{"compound": "C6H6O binding to [Zr(OH)2(H2O)6]²⁺ in water (giving [Zr(C6H5O)(OH)(H2O)6]²⁺ + H2O)", "system": "ligand, in any protonation state: phenolate", "method": "LC-ωPBE-D3(BJ)/SMD//B3LYP-D4 with no outer waters", "remark": "not checked against measurements, and ωB97M-V/SMD's mean absolute error on binding constants is 9.3 log units", "log10(Keq) at T = 25 °C": 1.6}
{"compound": "wurtzite GaN", "space_group": "P63mc, hexagonal", "system": "defect pair of a Li-for-Ga substitution and a B-for-Ga substitution (Li_Ga–B_Ga), net spin 1 μB at charge +1 and 0 μB at charge 0, in a metastable form at charge +1", "method": "r2SCAN", "remark": "the same atoms are lower as another defect; the spin is unsure; one charge would lose its carrier to a band; from an extrapolated curve; such barriers missed their lab check, and real ones can be far lower", "activation barrier for capture of a hole at charge 0, Marcus model [eV]": 0.10}
{"compound": "alpha-Al2O3", "system": "defect pair of a Si-for-Al substitution and a N-for-O substitution (Si_Al–N_O), charge +1, spin 1/2, about C1 symmetry, nucleus: Al with 5 O at 1.86 to 1.97 Å and 1 N at 1.93 Å, 1.93 Å from the atom with the most spin", "method": "HSE06", "remark": "the isotropic part lacks core polarization", "²⁷Al principal hyperfine constant Aii (smallest in magnitude) [MHz]": -17.7, "intermediate-magnitude principal value of the ²⁷Al hyperfine tensor [MHz]": -21.6, "largest-magnitude principal value of the ²⁷Al hyperfine tensor [MHz]": -21.7}
{"compound": "O vacancy with extra SH, near the a-SiO2/a-InGaZnO4 interface", "system": "0.8 Å into the amorphous InGaZnO4 from interface 1", "method": "r2SCAN", "remark": "one site in one model; a lower structure may be missing; the passivant doesn't stay bonded at the defect; includes a wider rearrangement of the stack; not checked against measurements", "EB vs. free SH radical, positive if bound, constant charge +2 [eV]": 2.27, "Eb(SH) (free-radical reference, EF = E_CBM of a-InGaZnO4, positive if bound) [eV]": 3.43}
{"compound": "hydroxylated wurtzite ZnO(0001), with 5.6 bridging OH per nm²", "system": "surface Zn atom (bonded to 4 O; 1.3 Å below the adsorbate-free surface's top heavy atom; one of 2 alike) beside intact adsorbed N2H4, coverage 0.92 per nm²", "method": "r2SCAN ΔSCF on r2SCAN+rVV10 geometries", "remark": "the slab has an unscreened polarization field; the slab's own field lowers the top's lines by roughly 0.2 eV against the substrate's; a bond of the surface opens", "Zn 2p3/2 chemical shift referenced to the substrate's own Zn 2p3/2 line [eV]": 0.53, "initial-state component of the Zn 2p3/2 binding energy shift with respect to the substrate line [eV]": 0.27}
{"compound": "perovskite CaTiO3:Mg,W (1 Mg_Ti + 1 W_Ti per 8 f.u.)", "system": "lowest arrangement found, stress-free, space group P1", "method": "r2SCAN+rVV10", "remark": "not checked against measurements", "effective co-ordination number of titanium": 5.8, "maximum titanium offset with respect to its site in the ideal structure [Å]": 0.10, "mean W–X distance (X = bonded atom) [Å]": 1.912, "min. W bond length [Å]": 1.878, "effective co-ordination number of tungsten": 6, "maximum tungsten offset with respect to its site in the ideal structure [Å]": 0.01}
{"compound": "amorphous oxide of In and Zn in the atomic ratio 1:3", "system": "O atom (bonded to 3 In and 1 Zn; 3.11 Å from the defect) at an O vacancy (charge +2; the missing O was bonded to 1 In and 3 Zn; nearest metals Zn at 2.1 Å, Zn at 2.1 Å, In at 2.5 Å, Zn at 2.8 Å and In at 3.3 Å)", "method": "HSE06 on r2SCAN geometries", "remark": "such values missed their lab check; a learned potential made the glass", "¹⁷O NMR quadrupolar coupling parameter C_Q [MHz]": 2.62}
{"compound": "rutile TiO2", "system": "Ir-for-Ti substitution (Ir_Ti), charge +1, spin 1, about D2h symmetry, nucleus: Ir with 6 O at 1.91 to 1.97 Å, part of the defect and with the most spin", "method": "PBEsol on HSE06 geometries", "remark": "transition-metal guests' couplings missed their lab check; the orbital term is left out, and may be large; the isotropic part lacks core polarization", "anisotropic ¹⁹³Ir hyperfine constant b (A∥ = a + 2b) [MHz]": 8.90}